First-principles data

| formula | symmetry | case | theory | remark | result |
|---|---|---|---|---|---|
| wurtzite zinc monoxide | P63mc | Cr_Zn, charge +1, 3 unpaired electrons, no free-carrier scattering, 1e20 defects/cm³, 300 K, relaxation-time approximation | PBEsol (partly with r2SCAN force constants) + T-matrix and Boltzmann transport | the same calculation in r2SCAN missed its lab check on dopants that give free carriers; the defect's scattering is probably a little low; leaves out scattering by the defect's spin or reorientation; the force constants are rough; sensitive to a small gap between the defect's levels | phonon frequency at 50% cumulative lattice thermal conductivity 1.9 THz; MFP at the 50% point of the phonon thermal conductivity accumulation function 76 nm |
| hexagonal gallium mononitride | - | Fe_Ga–B_Ga center, charge -1, spin 2, about C1 symmetry, nucleus: Ga with 4 N at 1.91 to 1.97 Å, 3.23 Å from the atom with the most spin, mean of 2 alike | DFT-HSE06 | the isotropic part lacks core polarization | smallest-magnitude principal value of the ⁶⁹Ga hyperfine tensor 6.45 MHz; ⁶⁹Ga principal hyperfine coupling constant (second largest in magnitude) 7.34 MHz; gallium-69 hyperfine parameter along the principal axis of strongest coupling 8.89 MHz |
| rutile SnO2 | P42/mnm | Al on Sn's site next to Al on Sn's site, charge -1, spin 1/2, about Cs symmetry, nucleus: Sn with 6 O at 2.04 to 2.21 Å, 2.21 Å from the atom with the most spin | DFT-HSE06 | - | net spin within the atom's Voronoi cell -0.007 electrons; l = 0 projected spin population in the atom's PAW sphere -0.003 electrons; p contribution to the site's PAW-sphere spin magnetisation -0.007 electrons; N_d↑ − N_d↓ in the atom's PAW sphere -0.002 electrons; f-orbital spin population in the atom's PAW sphere 0.001 electrons |
| GaAs(110) surface without adsorbates | - | neutral Cd atom on Ga's site, 1.35 nm² cell | HSE06-D3(BJ)//r2SCAN+rVV10 | r2SCAN+rVV10 missed its lab check; its electronic state is in doubt | surface segregation energy referenced to layer 6, negative if favored -0.59 eV; E_seg(6→2), negative = favourable -0.20 eV; energy change on moving the atom from the sixth layer to the third layer -0.07 eV; layer-6-to-layer-4 segregation energy, negative values favour segregation -0.02 eV |
| hydroxylated monoclinic HfO2(-111) surface (2.3 terminal OH/nm², 2.3 bridging OH/nm²) | - | surface Hf atom (bonded to 6 O, and to C of the adsorbate; 1.6 Å below the adsorbate-free surface's top heavy atom) beside the adsorbed product of the step Ni(CO)4 → Ni(CO)3* + CO, coverage 0.76 per nm² | PBEsol ΔSCF on r2SCAN+rVV10 geometries | its lab check passed, but had no case like this; the product may have lower forms; less sure, as electrons probably drifted into a level that the hole pulls down; less sure for a transition metal in a compound | Hf 4f7/2 core-level shift with respect to the substrate line 0.14 eV |
| amorphous indium-gallium oxide (3:1 In:Ga) | - | In atom (bonded to 6 O at 2.08 to 2.60 Å), defect-free, quenched sample 5 | HSE06 on r2SCAN geometries | such values missed their lab check, which had only other elements; a learned potential made the glass | ¹¹⁵In nuclear quadrupole coupling constant (C_Q) -229 MHz |
| second activated complex formed as HF splits the indium–arsenic bond of In(OH)2(H2O)-AsH2 (a cluster mimicking InAs) in aqueous solution | - | 6 further explicit waters, etchant at 1 mol/L, a path on which the metal first binds the new group; at this point: In-F forms | B3LYP-D4/C-PCM | - | In-As bond distance (bond to the leaving group) 2.650 angstrom; magnitude of the imaginary wavenumber 89 cm⁻¹; incipient In–F bond length 2.953 angstrom; angle θ between the incipient bond and the bond to the leaving group (LG) 72 ° |
| clean MgO(100) surface | - | ordered monolayer of the sulfonic acid C6H6O3S (R-SO3H → RSO3* + H*, R = phenyl, H* on a surface anion) | r2SCAN+rVV10 on rev-vdW-DF2 geometries | not checked against measurements; a small difference, which magnifies errors | incremental reaction energy per added molecule (3.25 → 3.79 nm⁻², negative if exothermic) -3.0 eV; incremental reaction energy per added molecule (3.79 → 4.55 nm⁻², negative if exothermic) -1.3 eV |
| the aqueous cleavage of the Si-Si bond of SiF-Si at a corner of a ten-atom cage cut from silicon and capped with H, as on a (111) face (a cluster model of silicon) by acid hydrolysis with H3O⁺ | - | 3 further explicit waters, etchant at 1 mol/L, associative path | ωB97M-V/C-PCM//B3LYP-D4 | this method missed its lab check; rough, as its top isn't a saddle; a lower path may exist; probably too high, as the hydronium must stay beside the bond | overall free-energy barrier ΔG‡ (25 °C, largest climb from the reactants or any earlier minimum) 193.2 kJ/mol; common logarithm of the transition-state theory (TST) rate per bond per second in 1 molar etchant at 25 °C -21.1 |
| undercoordinated O with one Si neighbor near the interface of amorphous SiO2 on monolayer MoS2 | - | 0.7 Å into the amorphous SiO2 from interface 2 | HISS | one site in one model; shallow levels aren't counted; includes a wider rearrangement of the stack; the defect moves or rebonds away from this site | stable charge state with the Fermi level at the VBM of monolayer MoS2 1 e; stable charge state with the Fermi level at the conduction band minimum of monolayer MoS2 -1 e |
| a-InGaZnO (In:Ga:Zn = 2:3:1) | - | O atom (bonded to 3 Ga; 3.84 Å from the defect) at interstitial H (charge -1; as a hydroxyl; nearest metals Ga at 2.3 Å, Ga at 2.3 Å, Ga at 2.7 Å, In at 2.8 Å and In at 2.9 Å) | DFT-r2SCAN | not checked against measurements; a learned potential made the glass; metals trap two of the electrons, and in HSE06 such forms are almost never as stable as charge +1; without the cell's charged background, about 0.2 eV higher per unit of positive charge; with the core hole its sign may differ | initial-state O 1s binding energy relative to the average for oxygen in the defect-free film 0.34 eV; O 1s binding energy shift in the initial-state approximation, relative to the same atom without the defect 0.19 eV |
| 4H-carborundum | - | N_C–C_Si center, 4H polytype, charge -1, Cs symmetry, atom: the defect's C, with 3 C as neighbours | DFT-r2SCAN | - | highest single-atom vibrational wavenumber with all other atoms frozen 753 cm⁻¹; middle principal Einstein frequency of the atom with the rest of the lattice held fixed 748 cm⁻¹; ν̃_E (softest axis, all other atoms fixed) 466 cm⁻¹ |
| dinickel silicide (Ni2Si) | Pnma | migration of the Ti interstitial, axes b < a < c | RPBE on r2SCAN geometries | not checked against measurements; the whole cell distorts, so it may depend on the cell's size | diffusion barrier along [010] 1.35 eV; barrier to long-range 3D migration 1.81 eV; formation energy of the highest transition state for Ti migration, referenced to bulk Ti 3.83 eV |
| V_O near the SiO2/Si0.75Ge0.25(001) interface, Si0.75Ge0.25 strained to Si | - | 2.0 Å into the amorphous SiO2 from interface 1, total charge 0, reaction: Si-Si + HF → Si-F + H-Si | HISS + transition-state theory with a kT/h prefactor | one path at one site in one model; may include a change elsewhere in the stack; not checked against measurements | lg(k_f/s⁻¹), ZPE-corrected, at 125 °C -0.1; lg(k_f/s⁻¹), ZPE-corrected, at 400 °C 5.4; log10 k_r (s⁻¹, ZPE-corrected, T = 125 °C) -23.2; log10 k_r (s⁻¹, ZPE-corrected, T = 400 °C) -8.2 |
| atomic F adsorbed on Si-terminated MnP-type RhSi(011) (axes b < a < c) precovered with 7.6 F per nm² | - | 1.58 nm² cell | RPBE//rev-vdW-DF2 | the same calculation in rev-vdW-DF2 missed its lab check on clean surfaces; the surface itself rearranges; the layer rearranges into a higher form than its reference, and a lower one may exist; an adsorbed state may be short-lived; the search may have missed a lower arrangement of the layer | adsorbate binding energy (negative = attractive) -4.59 eV; ΔE_ads relative to the clean surface (positive = weaker adsorption) 0.50 eV |
| interstitial oxygen close to the interface of m-HfO2(001) with amorphous SiO2 | - | 2.3 Å into the monoclinic HfO2 from interface 2, bonded to 3 Hf at charge 0, bonded to 3 Hf at charge -2 | DFT-HSE06 | one site in one model; a metastable level; the defect moves or rebonds away from this site; this method missed its lab check | thermodynamic transition level ε(0/-1) referenced to the valence band maximum of monoclinic HfO2 2.31 eV; ε(0/-1) below the conduction band minimum of monoclinic HfO2 3.37 eV; E_t − E_v (0/-1), a-SiO2 2.91 eV; (0/-1) charge transition level below the CBM of amorphous SiO2 4.57 eV |
| monoclinic zirconium(IV) oxide | P21/c | Ga_Zr–C_O center, charge +3, on the O site with 3 Zr at 2.05 to 2.16 Å | DFT-r2SCAN | such values missed their lab check, which had only other elements | initial-state chemical shift of the zirconium 3d binding energy for one atom 3.0 Å from the centre of the defect, referenced to the perfect lattice 0.85 eV; initial-state chemical shift of the zirconium 3d binding energy for one atom 3.2 Å from the centre of the defect, referenced to the perfect lattice 0.68 eV; initial-state chemical shift of the zirconium 3d binding energy for one atom 4.0 Å from the centre of the defect, referenced to the perfect lattice 0.80 eV; initial-state chemical shift of the zirconium 3d binding energy for one atom 4.1 Å from the centre of the defect, referenced to the perfect lattice 0.37 eV |
| argutite (germanium(IV) oxide) | - | F_O, charge +1 | HSE06 (partly with r2SCAN force constants) + T-matrix | not checked against measurements; the defect's scattering is probably a little low; a charged defect's resonance can depend on the cell's size | f_res,min from the phonon scattering phase shifts, sharp or broad resonance 8.7 THz |
| InAlP2 (P-4m2) with Be on 6.25% of the Al sites (6.8×10²⁰ cm⁻³) | - | ordered alloy, periodic array of neutral dopants, at the undoped r2SCAN lattice, site symmetry -42m | DFT-r2SCAN | not checked against measurements | average bond length around Be 2.252 angstrom; Be off-center displacement 0.00 angstrom; mean undoped-host bond length at the substitution site 2.389 angstrom |
| a CuInP2S6-type monolayer of CuGaP2S6 in its polar form | - | the polar form is taken with its dipole pointing up, doped by two symmetric gates, carriers at 300 K, atoms held fixed | PBEsol with spin-orbit coupling | not checked against measurements; rough if the carriers fill a light pocket | height of the Fermi level above the top of the valence band at 10×10¹³ holes per square centimeter -99 meV; height of the Fermi level above the top of the valence band at 3×10¹³ holes per square centimeter -26 meV; height of the Fermi level above the top of the valence band at 1×10¹³ holes per square centimeter 15 meV; Fermi energy minus conduction-band-edge energy for a 2D electron concentration of 1×10¹³ cm⁻² 78 meV; Fermi energy minus conduction-band-edge energy for a 2D electron concentration of 3×10¹³ cm⁻² 204 meV |
| atomic H adsorbed on Si-terminated tetragonal WSi2(112) precovered with 9.6 Cl per nm² | - | 1.24 nm² cell | rev-vdW-DF2 | this method missed its lab check on clean surfaces; the surface itself rearranges; the layer rearranges into a lower form than its reference; the search may have missed a lower arrangement of the layer; may include a further rebuilding of the surface | ΔE_f (vs. H2(g)) -0.11 eV; ΔE_ads relative to the clean surface (positive = weaker adsorption) 0.47 eV |
| gas-phase ion-pair formation e⁻ + BCpMe2 → BCpMe⁺ + CH3⁻ + e⁻ | - | - | CCSD(T)//ωB97X-D3(BJ) | not checked against measurements | thermochemical threshold E_th(0 K) 8.58 eV |
| the gas-phase protolysis Ga(C2H5)3 + PH3 → Ga(C2H5)2(PH2) + C2H6 | - | - | ωB97X-D3(BJ) | - | R_Ga–C (reacting bond in reactant 1) 1.98 angstrom; Mayer bond order of the reacting Ga-C bond in the first reactant 1.01; Ga Hirshfeld charge (first reactant) 0.50 e; length of the reacting H–P bond in the second reactant 1.42 angstrom; Mayer bond order (MBO) of the reactive H–P bond in the second reactant 0.98 |
| a free-standing (100) film of 6 cation layers cut from antipolar orthorhombic (Pbca) Hf0.5Zr0.5O2 | - | indexed on a 10.0 × 5.2 × 5.1 Å cell, Hf and Zr in alternate planes, with 1 NH3 taken up on each face per 27 Å² cell | HSE06 on r2SCAN+rVV10 geometries | not checked against measurements; the bare film is only metastable; sensitive to the arrangement of H | IP − IP_bare (each from the bulk valence band edge and averaged over both faces) -2.09 eV |